Computed values

Q: What does PBE+D3(BJ) give for monoclinic Hg3S2Se (space group C2, No. 5) ((001) in-plane biaxial strain of +1%)?
A: The maximum distance from S to its first-shell neighbors is 2.419 Å and the relative change in the (001) interplanar spacing is -0.682 %.

Q: What does PBEsol give for Cd2Zn8S8TeSe (space group Pm) (+1.5% uniaxial strain along [100])?
A: The maximum distance from S to its first-shell neighbors is 2.521 Å and the mean strain normal to the load axis is -0.449 %.

Q: What does PBE+D3(BJ) give for orthorhombic TaMo3S8 (space group Imm2, No. 44) (uniaxial strain ε = -1% along [001])?
A: The maximum distance from S to its first-shell neighbors is 2.434 Å and the mean strain normal to the load axis is 0.182 %.

Task: estimate the rev-vdW-DF2 result for orthorhombic SnS (space group Imm2, No. 44) ((010) in-plane biaxial strain of +1.2%).
Answer: maximum distance from S to its first-shell neighbors 3.065 Å and relative change in the (010) interplanar spacing 0.135 %